Task: estimate the r²SCAN result for AsCs3Te3 (space group P213, #198).
Answer: magnetic moment per atom 0.00 μ_B/atom

Task: estimate the GGA-PBEsol result for AuIn2La6 (space group P-62m, #189).
Answer: magnetic moment per atom 0.00 μ_B/atom